Q: What does r²SCAN+rVV10 give for a GaInS$_{2}$Se monolayer of the α-In$_{2}$Se$_{3}$ structure type, stacked S-Ga-Se-In-S upward from the bottom (optimized from a polar initial structure, lower metal tetrahedrally and upper metal octahedrally coordinated) (remark: not checked against measurements; another form is lower than the polar one)?
A: The distance between the top and bottom atomic planes is 6.28 angstrom, the z$_{X}$,mid − (z$_{M1}$ + z$_{M2}$)/2 is 0.274 angstrom, the 2D electric polarization along the upward surface normal is -13.79 pC/m and the electrostatic potential step ΔV (upper minus lower vacuum) is -1.558 V.